{"formula": "(001)-oriented AlPO4 surface", "sg": "P21", "case": "13.5 Å film", "xc": "PBE", "electron affinity (EA) [eV]": 3.32}
{"formula": "In6PAs5", "sg": "Cm", "case": "neutral antisite indium on the arsenic sublattice (InAs) (site 4 of 5), 36-atom cell, from the pure elements", "xc": "r2SCAN", "remark": "doubtful", "defect formation energy [eV]": 2.48}
{"formula": "Si3GeSn2", "sg": "P3m1", "xc": "PET-OMAD-S (machine-learned potential)", "K_0 [GPa]": 62}
{"formula": "body-centered cubic Li", "xc": "PET-MAD-S 1.6 (machine-learned potential)", "K_0 [GPa]": 12, "expt.": "bulk modulus = 11.5 GPa (compressibility)"}
{"formula": "α-SnS", "sg": "Pnma", "xc": "LDA", "calculated width of the largest electronic gap close to E_F [eV]": 0.623, "calculated highest occupied to lowest unoccupied eigenvalue gap [eV]": 0.623, "expt.": "band gap = 1.09 eV (300 K, indirect)"}
{"formula": "PbGe7", "sg": "P3m1", "case": "neutral F interstitial, 32-atom cell", "xc": "PBE", "density of states N(E) averaged over approximately E_F ± 0.4 eV [states/eV per atom]": 0.157}
{"formula": "ordered InP0.5As0.5", "sg": "Pmn21", "case": "selenium-on-arsenic substitution (SeAs), 1 in 8", "xc": "r2SCAN", "lattice parameter a [Å]": 4.259, "lattice constant b [Å]": 7.408, "c-axis length [Å]": 6.943, "average distance from the dopant site to its 4 nearest neighbors [Å]": 2.744, "volumetric strain based on volume per atom [%]": 1.214}
{"formula": "Cd2MnS3", "sg": "P3m1", "case": "chlorine-on-sulfur substitution (ClS) (next to 3 Cd and 1 Mn), 1 in 12", "xc": "PBEsol", "remark": "not the ground state; doubtful: it includes the strain energy of another functional's geometry", "substitution energy E_sub [eV]": 0.66}
{"formula": "TiTaSi4", "sg": "Amm2", "case": "neutral antisite silicon on the titanium sublattice (SiTi), 30-atom cell, from the pure elements", "xc": "PBE", "remark": "doubtful: it includes the strain energy of another functional's geometry", "defect formation energy [eV]": 3.77}
{"formula": "BaNCSCl", "sg": "P21/m", "case": "(010) surface, 11.4 Å film", "xc": "HSE06@PBE", "ionisation energy [eV]": 6.28}
{"formula": "Cd3Zn3Se3Te2S", "sg": "Cm", "xc": "PBE", "remark": "doubtful: it includes the strain energy of another functional's geometry", "energy of mixing ΔE_mix (reference states: CdZnSeTe and CdZnSeS, both in space group R3m) [meV per atom]": -2.443}
{"formula": "MgAu2SiS4", "sg": "Pmn21", "case": "atomically thin sheet, 2 layers", "xc": "PBE+D3(BJ)", "average distance from each atom to its closest neighbor [Å]": 2.234, "thickness d from the bottommost to the topmost atom [Å]": 12.00, "mean interlayer spacing ⟨d⟩ [Å]": 6.956}
{"formula": "ordered In0.5Ga0.5P0.5Sb0.5", "sg": "Pmm2", "xc": "PBEsol", "ρ_calc [g/cc]": 5.215, "average distance from each atom to its closest neighbor [Å]": 2.518, "mean separation ⟨d⟩ between indium and its 4 closest neighbors [Å]": 2.666, "mean separation ⟨d⟩ between gallium and its 4 closest neighbors [Å]": 2.531}
{"formula": "PbMnI4", "sg": "R-3m", "case": "chlorine-on-iodine substitution (ClI) (next to 3 Mn), 1 in 16", "xc": "r2SCAN+rVV10", "remark": "doubtful: it includes the strain energy of another functional's geometry", "substitution energy E_sub [eV]": -0.54}
{"formula": "ordered Al0.25In0.25Ga0.5P", "sg": "I-42m", "xc": "PBE", "energy of mixing ΔE_mix (reference states: InGaP2 and AlGaP2, both in space group P-4m2) [meV per atom]": -1.075}
{"formula": "AlZr", "sg": "P-6m2", "xc": "PBE", "density of states N(E) averaged over approximately E_F ± 0.2 eV [states/eV per atom]": 1.145, "mean magnitude of the group velocity on the Fermi surface [10⁵ m/s]": 3.500}
{"formula": "B2PN", "sg": "P-4m2", "xc": "PBEsol", "atomic volume [Å³ per atom]": 8.6}
{"formula": "(100)-oriented TiMo5 surface", "sg": "P2/m", "case": "5.5 Å film", "xc": "PET-OMat-S (machine-learned potential)", "surface energy [J m⁻²]": 2.99}
{"formula": "K2Pb7", "sg": "P-3m1", "xc": "PET-OMAD-S (machine-learned potential)", "remark": "doubtful: it relaxed to a cell whose proportions differ from the given one's by over 8%", "enthalpy of formation [eV per atom]": -0.11}
{"formula": "Al2CTe", "sg": "R3m", "xc": "PBE", "calculated width of the largest electronic gap close to E_F [eV]": 0.438, "calculated highest occupied to lowest unoccupied eigenvalue gap [eV]": 0.000}
{"formula": "Al2SeS", "sg": "Pmn21", "case": "(100) surface, 3.7 Å film", "xc": "HSE06@PBE", "ionisation energy [eV]": 6.13}
{"formula": "GaB2N3", "sg": "Imm2", "xc": "LDA", "calculated lowest direct bandgap [eV]": 3.135}
{"formula": "ordered Ga0.8Al0.2P", "sg": "I-4", "xc": "PET-OMAD-S (machine-learned potential)", "elastic constant C44 [GPa]": 57.83, "ν_H": 0.264, "H_V (empirical estimate) [GPa]": 6.703, "longitudinal sound velocity v_l (polycrystalline) [km s⁻¹]": 6.042, "speed of sound (shear waves, polycrystal) [km s⁻¹]": 3.422, "Debye temperature derived from elastic moduli [K]": 416.1}
{"formula": "SrCaHf2O4F4", "sg": "Pm", "xc": "PBE", "enthalpy of formation [eV per atom]": -3.55}
{"formula": "CaCdF4", "sg": "Pmmn", "case": "silver-on-calcium substitution (AgCa), 1 in 4", "xc": "PBE", "lattice parameter a [Å]": 3.772, "lattice constant b [Å]": 5.509, "c-axis length [Å]": 8.034, "average distance from the dopant site to its 8 nearest neighbors [Å]": 2.406, "volumetric strain based on volume per atom [%]": 0.626}
{"formula": "(001)-oriented MoGe surface", "sg": "P213", "case": "7.4 Å film", "xc": "PBE", "E_vac − E_F [eV]": 4.02}
{"formula": "TiCo3", "case": "(111)-oriented film, about 8 Å thick, with Pt for the outermost Co", "xc": "LDA", "net magnetic moment μ [μ_B/atom]": 0.33}
{"formula": "HfNi2Sb", "sg": "P63/mmc", "xc": "PBE", "atomic volume [Å³ per atom]": 15.9}
{"formula": "LaZn3O4", "sg": "P-43m", "xc": "MACE-MPA-0 (machine-learned potential)", "K_0 [GPa]": 100}
{"formula": "ordered ZrSi0.5Ge1.5", "sg": "Cm", "xc": "PW91", "atomic volume [Å³ per atom]": 18.3}
{"formula": "(010)-oriented RuIrGe2 surface", "sg": "Pmn21", "case": "5.9 Å film", "xc": "PBE", "density of states N(E) averaged over approximately E_F ± 0.2 eV [states/eV per atom]": 1.213}
{"formula": "IrWO5", "sg": "Amm2", "xc": "PBE", "atomic volume [Å³ per atom]": 13.3}